Formula & Space group & Case & Functional & Result \\
\hline
SrAs2O6 & P63/mcm, no. 193 & (10-11) surface plane, 3.9 Å film & HSE06 hybrid DFT & surface energy γ 0.61 J/m² \\
CoI3 & C2/m, no. 12 & - & BEEF-vdW & calculated largest energy gap near the Fermi level 0.636 eV; calculated E_gap (HOMO-LUMO) 0.636 eV \\
orthorhombic PtSi & Pnma & Pb substituting for Si, 12.5% Pb & DFT (PBEsol) & cell length a 5.762 Å; lattice parameter b 3.613 Å; unit-cell edge length c 6.046 Å; average nearest-neighbor distance at the 8-coordinate dopant site 2.811 Å; per-atom volume change ΔV/V_0 5.660 % \\
HfCoSi & I4/mmm, no. 139 & (100) surface plane, 7.4 Å film & HSE06 hybrid DFT & workfunction 4.21 eV \\